{"formula": "rhombohedral Sr3RuO6", "sg": "R-3", "xc": "DFT-r2SCAN", "one-dimensional r.m.s. amplitude of vibration of strontium atoms at 0 K [Å]": 0.040, "one-dimensional r.m.s. amplitude of vibration of ruthenium atoms at 0 K [Å]": 0.032, "one-dimensional r.m.s. amplitude of vibration of oxygen atoms at 0 K [Å]": 0.059}
{"formula": "tetragonal Ti2Ni2GaSb", "sg": "I-42d", "xc": "DFT-r2SCAN", "one-dimensional r.m.s. amplitude of vibration of titanium atoms at 0 K [Å]": 0.041, "one-dimensional r.m.s. amplitude of vibration of nickel atoms at 0 K [Å]": 0.039, "one-dimensional r.m.s. amplitude of vibration of gallium atoms at 0 K [Å]": 0.039, "one-dimensional r.m.s. amplitude of vibration of antimony atoms at 0 K [Å]": 0.032}
{"formula": "rhombohedral TlDyTe2", "sg": "R-3m", "xc": "r2SCAN+rVV10", "one-dimensional r.m.s. amplitude of vibration of thallium atoms at 0 K [Å]": 0.045, "one-dimensional r.m.s. amplitude of vibration of dysprosium atoms at 0 K [Å]": 0.037, "one-dimensional r.m.s. amplitude of vibration of tellurium atoms at 0 K [Å]": 0.040}
{"formula": "monoclinic ZnSnGe2O6", "sg": "C2/c", "xc": "DFT-r2SCAN", "one-dimensional r.m.s. amplitude of vibration of zinc atoms at 0 K [Å]": 0.048, "one-dimensional r.m.s. amplitude of vibration of tin atoms at 0 K [Å]": 0.040, "one-dimensional r.m.s. amplitude of vibration of germanium atoms at 0 K [Å]": 0.037, "one-dimensional r.m.s. amplitude of vibration of oxygen atoms at 0 K [Å]": 0.065}
{"formula": "Ba2CaFeO6", "sg": "Fm-3m", "xc": "r2SCAN+U", "one-dimensional r.m.s. amplitude of vibration of barium atoms at 0 K [Å]": 0.038, "one-dimensional r.m.s. amplitude of vibration of calcium atoms at 0 K [Å]": 0.043, "one-dimensional r.m.s. amplitude of vibration of iron atoms at 0 K [Å]": 0.037, "one-dimensional r.m.s. amplitude of vibration of oxygen atoms at 0 K [Å]": 0.062}
{"formula": "trigonal BaGeV2O8", "sg": "P-3", "xc": "DFT-r2SCAN", "one-dimensional r.m.s. amplitude of vibration of barium atoms at 0 K [Å]": 0.042, "one-dimensional r.m.s. amplitude of vibration of germanium atoms at 0 K [Å]": 0.036, "one-dimensional r.m.s. amplitude of vibration of vanadium atoms at 0 K [Å]": 0.038, "one-dimensional r.m.s. amplitude of vibration of oxygen atoms at 0 K [Å]": 0.062}
{"formula": "monoclinic YSiF7", "sg": "P21", "xc": "DFT-r2SCAN", "one-dimensional r.m.s. amplitude of vibration of yttrium atoms at 0 K [Å]": 0.035, "one-dimensional r.m.s. amplitude of vibration of silicon atoms at 0 K [Å]": 0.040, "one-dimensional r.m.s. amplitude of vibration of fluorine atoms at 0 K [Å]": 0.062}
{"formula": "cubic CsAlO2", "sg": "Fd-3m", "xc": "DFT-r2SCAN", "one-dimensional r.m.s. amplitude of vibration of cesium atoms at 0 K [Å]": 0.046, "one-dimensional r.m.s. amplitude of vibration of aluminum atoms at 0 K [Å]": 0.043, "one-dimensional r.m.s. amplitude of vibration of oxygen atoms at 0 K [Å]": 0.068}
{"formula": "cubic RbBi2", "sg": "Fd-3m", "xc": "r2SCAN+rVV10", "one-dimensional r.m.s. amplitude of vibration of rubidium atoms at 0 K [Å]": 0.055, "one-dimensional r.m.s. amplitude of vibration of bismuth atoms at 0 K [Å]": 0.040}
{"formula": "tetragonal AgIn3P2Se2", "sg": "P-4m2", "xc": "r2SCAN+rVV10", "one-dimensional r.m.s. amplitude of vibration of silver atoms at 0 K [Å]": 0.059, "one-dimensional r.m.s. amplitude of vibration of indium atoms at 0 K [Å]": 0.042, "one-dimensional r.m.s. amplitude of vibration of phosphorus atoms at 0 K [Å]": 0.050, "one-dimensional r.m.s. amplitude of vibration of selenium atoms at 0 K [Å]": 0.047}
{"formula": "Tl2Mg(SeO4)2·6H2O", "sg": "P21/c", "xc": "DFT-r2SCAN", "one-dimensional r.m.s. amplitude of vibration of thallium atoms at 0 K [Å]": 0.049, "one-dimensional r.m.s. amplitude of vibration of magnesium atoms at 0 K [Å]": 0.059, "one-dimensional r.m.s. amplitude of vibration of hydrogen atoms at 0 K [Å]": 0.138, "one-dimensional r.m.s. amplitude of vibration of selenium atoms at 0 K [Å]": 0.046, "one-dimensional r.m.s. amplitude of vibration of oxygen atoms at 0 K [Å]": 0.076}
{"formula": "NiZr2S4", "sg": "Cm", "xc": "DFT-r2SCAN", "one-dimensional r.m.s. amplitude of vibration of nickel atoms at 0 K [Å]": 0.044, "one-dimensional r.m.s. amplitude of vibration of zirconium atoms at 0 K [Å]": 0.038, "one-dimensional r.m.s. amplitude of vibration of sulfur atoms at 0 K [Å]": 0.047}
{"formula": "trigonal SrZnO2", "sg": "P3121", "xc": "DFT-r2SCAN", "one-dimensional r.m.s. amplitude of vibration of strontium atoms at 0 K [Å]": 0.045, "one-dimensional r.m.s. amplitude of vibration of zinc atoms at 0 K [Å]": 0.043, "one-dimensional r.m.s. amplitude of vibration of oxygen atoms at 0 K [Å]": 0.063}
{"formula": "hexagonal Au2InGa2", "sg": "P63/mmc", "xc": "DFT-r2SCAN", "one-dimensional r.m.s. amplitude of vibration of gold atoms at 0 K [Å]": 0.036, "one-dimensional r.m.s. amplitude of vibration of indium atoms at 0 K [Å]": 0.041, "one-dimensional r.m.s. amplitude of vibration of gallium atoms at 0 K [Å]": 0.046}
{"formula": "TiSnO4", "sg": "I-4m2", "xc": "DFT-r2SCAN", "one-dimensional r.m.s. amplitude of vibration of titanium atoms at 0 K [Å]": 0.040, "one-dimensional r.m.s. amplitude of vibration of tin atoms at 0 K [Å]": 0.030, "one-dimensional r.m.s. amplitude of vibration of oxygen atoms at 0 K [Å]": 0.057}
{"formula": "tetragonal DyVO4", "sg": "I41/amd", "xc": "DFT-r2SCAN", "one-dimensional r.m.s. amplitude of vibration of dysprosium atoms at 0 K [Å]": 0.030, "one-dimensional r.m.s. amplitude of vibration of vanadium atoms at 0 K [Å]": 0.036, "one-dimensional r.m.s. amplitude of vibration of oxygen atoms at 0 K [Å]": 0.060}
{"formula": "triclinic CuPt2F12", "sg": "P-1", "xc": "r2SCAN+rVV10", "one-dimensional r.m.s. amplitude of vibration of copper atoms at 0 K [Å]": 0.039, "one-dimensional r.m.s. amplitude of vibration of platinum atoms at 0 K [Å]": 0.031, "one-dimensional r.m.s. amplitude of vibration of fluorine atoms at 0 K [Å]": 0.063}
{"formula": "rhombohedral ZrNb3O6", "sg": "R-3", "xc": "DFT-r2SCAN", "one-dimensional r.m.s. amplitude of vibration of zirconium atoms at 0 K [Å]": 0.032, "one-dimensional r.m.s. amplitude of vibration of niobium atoms at 0 K [Å]": 0.030, "one-dimensional r.m.s. amplitude of vibration of oxygen atoms at 0 K [Å]": 0.054}
{"formula": "monoclinic Ag2CuFeO4", "sg": "P2/m", "xc": "r2SCAN+U", "one-dimensional r.m.s. amplitude of vibration of silver atoms at 0 K [Å]": 0.040, "one-dimensional r.m.s. amplitude of vibration of copper atoms at 0 K [Å]": 0.037, "one-dimensional r.m.s. amplitude of vibration of iron atoms at 0 K [Å]": 0.040, "one-dimensional r.m.s. amplitude of vibration of oxygen atoms at 0 K [Å]": 0.053}
{"formula": "tetragonal CuAlSiSe4", "sg": "I-4", "xc": "DFT-r2SCAN", "one-dimensional r.m.s. amplitude of vibration of copper atoms at 0 K [Å]": 0.053, "one-dimensional r.m.s. amplitude of vibration of aluminum atoms at 0 K [Å]": 0.052, "one-dimensional r.m.s. amplitude of vibration of silicon atoms at 0 K [Å]": 0.049, "one-dimensional r.m.s. amplitude of vibration of selenium atoms at 0 K [Å]": 0.043}
{"formula": "tetragonal BaAu2F8", "sg": "I-4", "xc": "DFT-r2SCAN", "one-dimensional r.m.s. amplitude of vibration of barium atoms at 0 K [Å]": 0.043, "one-dimensional r.m.s. amplitude of vibration of gold atoms at 0 K [Å]": 0.040, "one-dimensional r.m.s. amplitude of vibration of fluorine atoms at 0 K [Å]": 0.075}
{"formula": "orthorhombic Y3GaS6", "sg": "Cmc21", "xc": "DFT-r2SCAN", "one-dimensional r.m.s. amplitude of vibration of yttrium atoms at 0 K [Å]": 0.040, "one-dimensional r.m.s. amplitude of vibration of gallium atoms at 0 K [Å]": 0.043, "one-dimensional r.m.s. amplitude of vibration of sulfur atoms at 0 K [Å]": 0.051}
{"formula": "hexagonal GdTa7O19", "sg": "P-6c2", "xc": "DFT-r2SCAN", "one-dimensional r.m.s. amplitude of vibration of gadolinium atoms at 0 K [Å]": 0.033, "one-dimensional r.m.s. amplitude of vibration of tantalum atoms at 0 K [Å]": 0.028, "one-dimensional r.m.s. amplitude of vibration of oxygen atoms at 0 K [Å]": 0.055}
{"formula": "monoclinic MgCo2V2O8", "sg": "C2/m", "xc": "r2SCAN+U", "one-dimensional r.m.s. amplitude of vibration of magnesium atoms at 0 K [Å]": 0.052, "one-dimensional r.m.s. amplitude of vibration of cobalt atoms at 0 K [Å]": 0.042, "one-dimensional r.m.s. amplitude of vibration of vanadium atoms at 0 K [Å]": 0.037, "one-dimensional r.m.s. amplitude of vibration of oxygen atoms at 0 K [Å]": 0.056}
{"formula": "cubic Cs2B6H6", "sg": "Fm-3m", "xc": "DFT-r2SCAN", "one-dimensional r.m.s. amplitude of vibration of cesium atoms at 0 K [Å]": 0.052, "one-dimensional r.m.s. amplitude of vibration of boron atoms at 0 K [Å]": 0.075, "one-dimensional r.m.s. amplitude of vibration of hydrogen atoms at 0 K [Å]": 0.154}
{"formula": "orthorhombic BaBi2O6", "sg": "Fddd", "xc": "DFT-r2SCAN", "one-dimensional r.m.s. amplitude of vibration of barium atoms at 0 K [Å]": 0.041, "one-dimensional r.m.s. amplitude of vibration of bismuth atoms at 0 K [Å]": 0.030, "one-dimensional r.m.s. amplitude of vibration of oxygen atoms at 0 K [Å]": 0.062}
{"formula": "orthorhombic Mn3Ge", "sg": "Pmmn", "xc": "DFT-r2SCAN", "one-dimensional r.m.s. amplitude of vibration of manganese atoms at 0 K [Å]": 0.044, "one-dimensional r.m.s. amplitude of vibration of germanium atoms at 0 K [Å]": 0.040}
{"formula": "D019 MoIr3", "xc": "DFT-r2SCAN", "one-dimensional r.m.s. amplitude of vibration of molybdenum atoms at 0 K [Å]": 0.030, "one-dimensional r.m.s. amplitude of vibration of iridium atoms at 0 K [Å]": 0.025}
{"formula": "monoclinic KSmPdO3", "sg": "C2/m", "xc": "DFT-r2SCAN", "one-dimensional r.m.s. amplitude of vibration of potassium atoms at 0 K [Å]": 0.058, "one-dimensional r.m.s. amplitude of vibration of samarium atoms at 0 K [Å]": 0.033, "one-dimensional r.m.s. amplitude of vibration of palladium atoms at 0 K [Å]": 0.033, "one-dimensional r.m.s. amplitude of vibration of oxygen atoms at 0 K [Å]": 0.059}
{"formula": "tetragonal SrIr2Ge2", "sg": "I4/mmm", "xc": "DFT-r2SCAN", "one-dimensional r.m.s. amplitude of vibration of strontium atoms at 0 K [Å]": 0.040, "one-dimensional r.m.s. amplitude of vibration of iridium atoms at 0 K [Å]": 0.029, "one-dimensional r.m.s. amplitude of vibration of germanium atoms at 0 K [Å]": 0.037}
{"formula": "tetragonal BaMn2V2O8", "sg": "I41/acd", "xc": "r2SCAN+U", "one-dimensional r.m.s. amplitude of vibration of barium atoms at 0 K [Å]": 0.040, "one-dimensional r.m.s. amplitude of vibration of manganese atoms at 0 K [Å]": 0.044, "one-dimensional r.m.s. amplitude of vibration of vanadium atoms at 0 K [Å]": 0.039, "one-dimensional r.m.s. amplitude of vibration of oxygen atoms at 0 K [Å]": 0.061}
{"formula": "cubic Rb2NiCl6", "sg": "Fm-3m", "xc": "r2SCAN+U+rVV10", "one-dimensional r.m.s. amplitude of vibration of rubidium atoms at 0 K [Å]": 0.054, "one-dimensional r.m.s. amplitude of vibration of nickel atoms at 0 K [Å]": 0.043, "one-dimensional r.m.s. amplitude of vibration of chlorine atoms at 0 K [Å]": 0.061}